Simulation summary

C2H6Zn (P21/c, no. 14), at 1.5 GPa | r2SCAN+D3(BJ) (remark: without LO-TO splitting) | top optical phonon 3129 cm-1
GaAl6BN8 (F-43m, no. 216), at 6 GPa | DFT-PBEsol (remark: without LO-TO splitting) | top optical phonon 795 cm-1
CaCuTeF (P4/nmm, no. 129), +0.75% biaxial strain in the (001) plane | SevenNet-0 (machine-learned potential) (remark: without LO-TO splitting) | top optical phonon 256 cm-1
Ca2SbI (R-3m, no. 166) | DFT (LDA) (remark: without LO-TO splitting) | top optical phonon 218 cm-1
W2VMoC4 (R3m, no. 160) | DFT-PBEsol (remark: without LO-TO splitting) | top optical phonon 709 cm-1
Sb4AlN5 (R3m, no. 160) | DFT-r2SCAN (remark: without LO-TO splitting) | top optical phonon 724 cm-1
YTaAs (I4/mmm, no. 139) | HSEsol (remark: without LO-TO splitting) | top optical phonon 229 cm-1
Ca2Mn3As2O2 (I-4m2, no. 119) | DFT-PBEsol (remark: without LO-TO splitting) | top optical phonon 549 cm-1
HfTa2TiN2 (Pm, no. 6) | SevenNet-l3i5 (machine-learned potential) (remark: without LO-TO splitting) | top optical phonon 521 cm-1
CsLiGeF6 (P312, no. 149), -3% biaxial strain in the (0001) plane | DFT-PBEsol (remark: without LO-TO splitting) | top optical phonon 596 cm-1
KNa3Te2 (P-4m2, no. 115) | PET-OMat-S (machine-learned potential) (remark: without LO-TO splitting) | top optical phonon 177 cm-1
CaLiYIn (F-43m), on the lattice of CaLiScIn | DFT-r2SCAN (remark: without LO-TO splitting) | top optical phonon 294 cm-1
Zr6Ga2FeN3 (C2/m, no. 12) | DFT-r2SCAN (remark: without LO-TO splitting) | top optical phonon 512 cm-1
CaMg5Se6 (C2/m, no. 12), +0.5% biaxial strain in the (100) plane | DFT-PBEsol (remark: without LO-TO splitting) | top optical phonon 312 cm-1
CsKIn2Pb2 (P4mm, no. 99), +3.38% shear strain between [100] and [001] | DFT-PBEsol (remark: without LO-TO splitting) | top optical phonon 126 cm-1
Al4As3Sb (Pmm2) | DFT-r2SCAN (remark: without LO-TO splitting) | top optical phonon 380 cm-1